compound  space group  system  functional  remark  result
amorphous In-Ga-Zn-O (In:Ga:Zn = 4:2:3)  -  random O atom, free of defects  LAK with a full core hole on r²SCAN geometries  such values missed their lab check; a learned potential made the glass  center of gravity of the O K-edge absorption spectrum between 528 and 548 eV (broadened by 1 eV, calibrated against the measured peak of ZnO, lowest of 48 sites) 538.03 eV; O K-edge absorption centroid (528–548 eV, 1 eV broadening, calibrated to the measured ZnO peak, maximum over 48 sites) 538.98 eV; 1-sigma spread of the intensity-weighted mean energy of the O K-edge absorption over 48 sites 0.23 eV; normalized first moment of the O K-edge XAS (528 to 548 eV, 1 eV broadening, aligned to the measured ZnO peak), averaged across the 4 sites with bonds to 2 In and 1 Ga 538.41 eV; normalized first moment of the O K-edge XAS (528 to 548 eV, 1 eV broadening, aligned to the measured ZnO peak), averaged across the 4 sites with bonds to 2 In and 1 Zn 538.42 eV
beta-Ga2O3  C2/m  Li on Ga's site next to N on O's site, charge +1, spin 1, on the Ga site with 4 O at a mean 1.84 Å and the O site with 3 Ga at a mean 1.91 Å, about C1 symmetry, nucleus: O with 3 Ga at 1.80 to 1.95 Å, 2.67 Å from the atom with the most spin  DD-PBE0 on HSE06 geometries  -  Fermi contact hyperfine coupling a_iso of ¹⁷O -1.13 MHz; anisotropic ¹⁷O hyperfine coupling constant b (A∥ = a + 2b) -2.54 MHz; ¹⁷O nuclear quadrupole coupling e²Qq/h 5.22 MHz; N↑ − N↓ in the atom's Voronoi cell 0.026 electrons
initially clean Si(111)-(2×2) adatom–rest-atom surface after adsorption of 3.9 Br atoms per nm²  -  simulation cell with a 1.53 nm² cross-section parallel to the surface  r²SCAN+rVV10  from a provisional projection  baseline mean ICOHP per surviving Si–Si back bond, prior to modification, surface Si that goes on to bond 1 added Br -4.62 eV; final-state average ICOHP of the unbroken back bonds to Si of surface Si atoms having 1 added Br neighbors -4.46 eV
single Sn adatom on clean AlN(10-10)  -  -  transition-state theory on r²SCAN+rVV10  this method missed its lab check on barriers; assumes that the spin changes freely along the path  Γ_hop per path in the second easiest direction at 25 °C 1.6e-11 s⁻¹; Γ_hop per path in the second easiest direction at 100 °C 8.9e-07 s⁻¹; Γ_hop per path in the second easiest direction at 250 °C 0.24 s⁻¹; Γ_hop per path in the second easiest direction at 400 °C 240 s⁻¹
HF2⁻-induced rupture of the Si–Si bond in the model silicon cluster SiH3-SiH3 in water  -  explicit solvation by 2 further H2O, 1 mol dm⁻³ etchant, by an associative mechanism  ωB97M-V/SMD//B3LYP-D4  this method missed its lab check  electronic energy ΔE of the prereaction complex referenced to the free reactants -12.1 kJ mol⁻¹; electronic energy of the Si–F bond-forming first transition state with respect to the separated reactants 17.7 kJ mol⁻¹; ΔEel (separated reactants → INT1 adduct) 14.8 kJ mol⁻¹; electronic energy change from the isolated reactants to the second intermediate (bond cleaved, center bearing a new group) 49.6 kJ mol⁻¹; electronic energy of the third transition state relative to the separated reactants (Si-F forms and 3 H transfers) 52.1 kJ/mol; electronic energy of the product complex relative to the isolated reactants -125.2 kJ mol⁻¹
amorphous Ga-Zn oxide (Ga:Zn = 1:5)  -  O atom (neighbours Ga at 1.89 Å (which has 4 O), Zn at 1.97 Å (3 O), Zn at 2.06 Å (4 O), Zn at 2.28 Å (5 O); 2.22 Å from the defect) at an O vacancy (charge +2; the missing O was bonded to 4 Zn; nearest metals Zn at 2.1 Å, Zn at 2.4 Å, Zn at 2.6 Å, Zn at 3.0 Å and Ga at 3.2 Å)  HSE06 on r²SCAN geometries  such values missed their lab check; a learned potential made the glass; includes a lasting rearrangement of the glass  ¹⁷O C_Q 2.80 MHz; asymmetry parameter η of the electric field gradient tensor 0.32
a-La2Si2O7  -  reaction La-O + NH3 → La-NH2 + H-O of one molecule with one La-O bond, attack at La in 8-fold O coordination, breaking a typical 2.64 Å bond to O, which has 1 Si and 3 La nearest neighbors and bond angles of 94°, 98° and 113° with that bond  PBE0-D3(BJ) on r²SCAN+rVV10 geometries  a learned potential made the glass; the attacked bond doesn't fully break  theoretical Γ-point band gap of the product supercell 6.15 eV
zinc-blende SiGe  -  substitutional Pt on the Si site (PtSi), an ordered alloy, charge +1, spin 1/2, about C3v symmetry, nucleus: Si with 4 Ge at 2.40 Å, 7.8 Å from the atom with the most spin, mean of 3 alike  HSE06  sensitive to the k-mesh; the isotropic part lacks core polarization  isotropic hyperfine constant a(²⁹Si) -5.58 MHz; axial spin-dipolar term b of the ²⁹Si A-tensor (A∥ = a_iso + 2b) -1.60 MHz
iodine loss from adsorbed SiI3 (SiI3* → SiI2* + I*) on the Ni/Si-terminated NiSi(010) slab with bulk axes b < a < c  -  -  rev-vdW-DF2  not checked against measurements; an adsorbate has partly split  reaction energy with each species adsorbed separately -0.70 eV
solid In(C4H10NO)(Me)2 (C4H10NO has SMILES CNCCC[O-])  -  molecular crystal, sp. gr. P21, primitive cell with 2 formula units, hypothetical packing borrowed from the Ga analogue  rev-vdW-DF2  this method missed its lab check on differences between like compounds; melting and decomposition are ignored; this method overstates metal-organics' vapor pressures, on average over tenfold; the real compound may be bridged, and far less volatile; this functional's sublimation energies depend on the pseudopotentials  log₁₀(P_sat/Pa) at 100 °C 0.3
HfZrO4  Pc  Sc–Sr complex (ScHf–SrHf), ordered phase of the alloy, minimum-energy defect configuration at each q  DD-r²SCAN  the pair may not be bound; not checked against measurements  (−1/−3) CTL above the VBM 1.91 eV; dε(-1/-3)/dP, referenced to the VBM 9 meV/GPa; ∂(E_CBM − ε(-1/-3))/∂P 4 meV/GPa
rock-salt MgO  -  Mg vacancy defect (VMg), spin magnetic moments of 4 and 3 μB in charge states +2 and +1, respectively  r2SCAN  the spin is unsure; one charge would lose its carrier to a band; depends on the cell's size; this method missed its lab check  (+2/+1) CTL above the VBM -0.37 eV; (+2/+1) CTL below the CBM 6.06 eV
B1 PbSe  -  substitutional Ir on the Pb site (IrPb), atoms exchanged with reservoirs of the pure elements  rev-vdW-DF2 with HSE06 band edges  not checked against measurements  defect formation energy at mid-gap 2.46 eV; most stable charge state with the Fermi level at midgap 1 e
monoclinic ZrO2  -  Mg–Y complex (MgZr–YZr), charge 0, spin 1/2, about C1 symmetry, nucleus: Y with 7 O at 2.17 to 2.40 Å, part of the defect, 3.23 Å from the atom with the most spin  DD-PBE0 on HSE06 geometries  the isotropic part lacks core polarization  isotropic part of the ⁸⁹Y hyperfine tensor -1.46 MHz; Y-89 axial HFCC b (A∥ = a_iso + 2b) -0.93 MHz
isolated slab with 6 metal-atom layers built from bulk ferroelectric Pca21 HfO2 in the (010) orientation  -  polar axis c, 2×1 cell, bare, doped with 2 Y for Hf and 1 O vacancy per 53 Å² cell, dopants in the second cation layer at the face with the higher vacuum level before doping  PBEsol on r²SCAN+rVV10 geometries  the same calculation in r2SCAN+rVV10 missed its lab check; includes the doped film's leaving its phase with the dopants in the middle  segregation energy ΔE_seg (zero for Y at the film centre, negative = more stable) 0.251 eV per Y
aqueous cleavage of the Si-O bond of Si-OH at a corner of the cube Si8O12, whose other corners bear H (a cluster model of SiO2) by H3PO4  -  associative alternative to the lowest reaction path identified, at 1 M etchant with 3 more explicit waters  ωB97M-V/C-PCM//B3LYP-D4  this method missed its lab check  ΔG‡ at 25 °C (maximum rise in G from the reactants or any prior minimum) 83.3 kJ mol⁻¹
θ-Al2O3  C2/m  Hf–Hf complex (HfAl–HfAl), lowest-energy configuration for each charge state  HSE06  not checked against measurements  minimum principal component of the elastic dipole tensor for q = 0 (positive = expansive) 21.3 eV; intermediate principal elastic dipole component, charge 0 (sign convention: positive = expansive) 26.3 eV; highest principal component of the elastic dipole tensor, P_max (charge state 0, positive for expansion of the host) 34.7 eV
equilibrium in water between reactants [Ta(C2O4)2(OH)2(H2O)]⁻ + C2H2O4 and products [Ta(C2O4)3(H2O)2]⁻ + H2O  -  ligand, in any protonation state: oxalate  PBE0-D3(BJ)/SMD//B3LYP-D4 with no outer waters  not checked against measurements, and ωB97M-V/SMD's mean absolute error on binding constants is 9.3 log units  decimal logarithm of the equilibrium constant K at 25 °C -0.3
non-crystalline HfO2 on top of a single WSe2 monolayer  -  O atom (bonded to 2 Hf at 1.95 to 1.99 Å with an angle of 108°; 4.0 Å from the defect's centre; 0.8 Å into the amorphous HfO2 from the interface) at a Se vacancy with added 2 H (charge -1; spin moment 1 μB; 2.0 Å into the monolayer WSe2 from the interface) in a stack  r²SCAN ΔSCF on HSE06+D3(BJ) geometries  atoms' shifts narrowly missed their lab check; one small model of the interface; the mean of any spin-split line  XPS binding-energy shift of O 1s from the same atom's defect-free value 0.10 eV
gaseous BF(OH2)  -  name: aquafluoroboron  r²SCAN-D4//ωB97X-D3(BJ)  not checked against measurements; the neutral has a lower form; this method's vertical and adiabatic electronic energies are in an impossible order, so at least one is poor  AEA to a weakly bound anionic complex of fragments 2.75 eV
polar orthorhombic (Pca21) Hf0.5Zr0.5O2 with Ba on 6.25% of the cation sites and compensating vacancies on 3.12% of the O sites  -  (001) thin film, in-plane biaxial strain +2%, one Hf15Zr15Ba2O62 quasirandom supercell, homogeneous ferroelectric switching along the Pbcm path in which O²⁻ penetrates the cation planes  r²SCAN+rVV10  -  volume per cation at the transition state 34.32 Å3; theoretical band gap (at the transition state) 3.86 eV
clean Ir(111) surface  -  band of the symmetric C-H stretch of CH3 bonded to Ir (one mode per cell) at the reacting site before the step Me* → CH2* + H* (earlier: Me is adsorbed alone), cell covering 1.0 square nanometres  r²SCAN+rVV10  -  average length of the stretching bonds 1.092 Å; longitudinal Cartesian force constant between the bonded atoms 30.4 eV/Å²
surface reaction MoO2Br2* → MoO2Br* + Br* on silicon-terminated tetragonal MoSi2(112) precovered with 4.0 N(CH3)2/nm²  -  1.24 nm² of surface per periodic cell  harmonic transition-state theory on RPBE//rev-vdW-DF2  the surface itself rearranges; the saddle has no imaginary mode on a rigid slab; may be too fast, as any rise to the separated fragments isn't counted; the reactant is unbound in this method, so this means little  log10(kf/s⁻¹) at 200 °C 9.5; log10(kf/s⁻¹) at 300 °C 10.0; log10(kf/s⁻¹) at 400 °C 10.4
alpha-quartz SiO2  -  vacancy–H complex (v_O–H_i), spin magnetic moments of 0 and 1 μB in charge states +3 and +2, respectively  HSE06  one charge is never the lowest (negative U); the pair isn't bound at some charges; an unsure charge correction; such energies were too low in their lab check  vertical emission energy for radiative capture of an electron by the defect in charge state +3 2.25 eV; vertical photoionisation energy for electron release from charge state +2 6.70 eV; classical (Franck-Condon) emission energy for radiative hole capture at charge +2 1.12 eV; optical ionization energy (vertical) for hole detrapping from charge +3 5.58 eV
hafnon (HfSiO4)  -  La–P complex (LaHf–PSi), charge -1, spin 1/2, about C1 symmetry, nucleus: O with 1 P at 1.61 Å and 2 Hf at 2.18 to 2.30 Å, 1.61 Å from the atom with the most spin  r²SCAN on HSE06 geometries  this charge is never the stable one  ¹⁷O nuclear quadrupole coupling e²Qq/h -5.63 MHz; N↑ − N↓ in the atom's Voronoi cell 0.042 electrons
the aqueous oxidation of the Cd-S bond of Cd(OH)(H2O)2-SH (a cluster model of CdS) by H2O2  -  3 further explicit waters, etchant at 1 mol/L, a second alternative to the lowest path found, multistep oxidation  PBE0-D3(BJ)/SMD//B3LYP-D4  this method missed its lab check; a structure keeps a stray imaginary mode; the metal has fewer neighbors than in many solids, so may react far more easily than its film; the metal may hold too few waters; ωB97M-V's barriers on metals are below measured ones  ΔG‡ at 25 °C (maximum rise in G from the reactants or any prior minimum) 117.4 kJ mol⁻¹
amorphous In-Ga-Zn-O (In:Ga:Zn = 2:1:3)  -  Ga atom (bonded to 4 O; 3.50 Å from the defect) at an O vacancy holding one H (charge -1; as H on metal; the missing O was bonded to 1 Ga and 3 Zn; nearest metals Ga at 1.8 Å, Zn at 1.9 Å, Zn at 2.5 Å, Zn at 2.9 Å and Zn at 3.3 Å)  r2SCAN  such values missed their lab check; a learned potential made the glass; it may ionize in a larger cell; metals trap two of the electrons, and in HSE06 such forms are almost never as stable as charge +1; the sign means little, as η is near 1  ⁷¹Ga quadrupole coupling C_Q (eQV_zz/h) -5.4 MHz; asymmetry parameter η of the electric field gradient tensor 0.96
amorphous In-Ga-Zn-O (In:Ga:Zn = 1:4:1)  -  O atom (neighbours Ga at 1.86 Å (which has 4 O), Ga at 1.96 Å (3 O), In at 2.14 Å (6 O); 2.28 Å from the defect) at an O vacancy (charge 0; the missing O was bonded to 3 Ga; nearest metals Ga at 1.2 Å, Ga at 1.7 Å, Ga at 3.0 Å, Zn at 3.1 Å and Ga at 3.5 Å)  LAK ΔSCF on r²SCAN geometries  not checked against measurements; a learned potential made the glass  EB(O 1s) − ⟨EB(O 1s, defect-free film)⟩ 0.15 eV
gas-phase ligand exchange Ru(CH3)Cp(CO)2 + GeH4 → RuHCp(CO)2 + GeH3CH3  -  -  ωB97X-D3(BJ)  -  TS entropy at 298 K and 1 bar relative to separated reactants (singlet pathway, step 2 of 2) -153.0 J/(mol K); zero-point energy contribution to the transition-state enthalpy relative to the separated reactants (singlet pathway, step 2 of 2) 4.3 kJ mol⁻¹
4H-SiC  P63mc  Ti on Si's site next to a vacancy of Si, on the hexagonal site of Si and the quasi-cubic site of Si, net spin 2 μB at charge 0 and 3 μB at charge -1, in a metastable form at charge 0  DD-r²SCAN + one-dimensional multiphonon theory with HSE06 coupling  the same atoms are lower as another defect; may be a broken-symmetry spin state; the spin is unsure; the pair isn't bound at some charges; other routes probably dominate; such values missed their lab check badly, and real capture can be far faster  direct non-radiative multiphonon capture cross-section for holes at 300 K, defect initially in charge state -1 2.6e-19 cm²
CoSi2  Fm-3m  fluorite phase, (110)[1-10] shear deformation with the remaining strain components free to relax  r2SCAN  -  bond length d of the most stretched Si–Si pair at a shear strain of 0% 2.656 Å; bond length d of the most stretched Si–Si pair at a shear strain of 1.4% 2.675 Å; bond length d of the most stretched Si–Si pair at a shear strain of 3.5% 2.706 Å; bond length d of the most stretched Si–Si pair at a shear strain of 7% 2.759 Å; bond length d of the most stretched Si–Si pair at a shear strain of 10.5% 2.817 Å; bond length d of the most stretched Si–Si pair at a shear strain of 14% 2.877 Å
zinc-blende GaAs  F-43m  S on As's site next to a vacancy of Ga, in its lowest form at each charge  HSE06  -  ΔEf (q = -2, EF = E_VBM) at a hydrostatic volume change ΔV/V0 = -1.5% -124 meV; ΔEf (q = -2, EF = E_VBM) at a hydrostatic volume change ΔV/V0 = +1.5% 104 meV; formation energy relative to the unstrained crystal at -2% biaxial strain in the (001) plane, most stable orientation, defect charge -2, Fermi energy at the valence band edge -386 meV; formation energy relative to the unstrained crystal at +2% biaxial strain in the (001) plane, most stable orientation, defect charge -2, Fermi energy at the valence band edge -147 meV; ΔE_form (-1% strain, uniaxial stress ∥ [110], q = -2, EF at VBM, most stable orientation) -175 meV; ΔE_form (+1% strain, uniaxial stress ∥ [110], q = -2, EF at VBM, most stable orientation) -39 meV